Computed values

AgTeS in P2<sub>1</sub>3, No. 198 / r2SCAN, from the optical spectrum / plasma energy of the free electrons 3.50 eV
AcNbO<sub>3</sub> in Imma, No. 74, wavelength: 633, thickness: 200 / PBEsol, from the optical spectrum / plasma energy of the free electrons 4.17 eV
CaPd2Al2 in I4/mmm / r2SCAN, from the optical spectrum / plasma energy of the free electrons 5.88 eV
CrB-type NbB / r2SCAN, from the optical spectrum / plasma energy of the free electrons 4.88 eV
TlNb<sub>3</sub>S<sub>6</sub> in P-62m, No. 189 / r2SCAN, from the optical spectrum / plasma energy of the free electrons 2.37 eV
CaB<sub>2</sub>C<sub>6</sub> in P6/mmm, No. 191 / r2SCAN+rVV10, from the optical spectrum / plasma energy of the free electrons 1.76 eV
BaPd<sub>2</sub>Sn<sub>2</sub> in P4/nmm, No. 129, wavelength: 532, thickness: 10 / PBEsol, from the optical spectrum / plasma energy of the free electrons 4.35 eV
YCu in Cmcm, No. 63 / r2SCAN, from the optical spectrum / plasma energy of the free electrons 3.75 eV
KCu<sub>4</sub>S<sub>3</sub> in P4/mmm, No. 123 / r2SCAN, from the optical spectrum / plasma energy of the free electrons 2.23 eV
NaLi<sub>4</sub>Sb<sub>4</sub> in Immm, No. 71 / r2SCAN+rVV10, from the optical spectrum / plasma energy of the free electrons 5.79 eV
BeAs9 in P3m1 / r2SCAN, from the optical spectrum / plasma energy of the free electrons 2.28 eV
Li<sub>5</sub>Hg<sub>2</sub>Bi<sub>5</sub> in I4mm, No. 107, wavelength: 1000, thickness: 10 / r2SCAN+rVV10, from the optical spectrum / plasma energy of the free electrons 7.12 eV
LiMg<sub>2</sub>In in Pmmn, No. 59, wavelength: 250, thickness: 10 / PBE, from the optical spectrum / plasma energy of the free electrons 4.07 eV
Li2InGa in F-43m / r2SCAN, from the optical spectrum / plasma energy of the free electrons 2.73 eV
BaMg<sub>2</sub>PdH<sub>8</sub> in P-3m1, No. 164 / r2SCAN+rVV10, from the optical spectrum / plasma energy of the free electrons 2.87 eV
Ca<sub>3</sub>Ni<sub>2</sub> in I4/mmm, No. 139, wavelength: 633, thickness: 10 / r2SCAN, from the optical spectrum / plasma energy of the free electrons 3.45 eV
Zr<sub>2</sub>VRe<sub>3</sub> in R-3m, No. 166, wavelength: 633, thickness: 10 / r2SCAN, from the optical spectrum / plasma energy of the free electrons 4.41 eV
LiHf<sub>2</sub>Rh<sub>3</sub> in P-3m1, No. 164, wavelength: 633, thickness: 10 / PBEsol, from the optical spectrum / plasma energy of the free electrons 4.20 eV
AgCu<sub>2</sub>S<sub>2</sub> in P-42<sub>1</sub>m, No. 113 / r2SCAN, from the optical spectrum / plasma energy of the free electrons 2.07 eV
YPd<sub>2</sub>Ga in Fm-3m, No. 225 / r2SCAN, from the optical spectrum / plasma energy of the free electrons 5.89 eV
Sr<sub>3</sub>Au<sub>2</sub>O<sub>4</sub>Cl<sub>2</sub> in I4/mmm, No. 139 / r2SCAN, from the optical spectrum / plasma energy of the free electrons 3.74 eV
Y2Mg4Cd2Te in I4/mmm / r2SCAN, from the optical spectrum / plasma energy of the free electrons 4.86 eV
Nb<sub>2</sub>Pd in I4/mmm, No. 139 / r2SCAN, from the optical spectrum / plasma energy of the free electrons 4.96 eV
Sr<sub>7</sub>NiGe in P-6m2, No. 187, wavelength: 633, thickness: 10 / PBEsol, from the optical spectrum / plasma energy of the free electrons 2.17 eV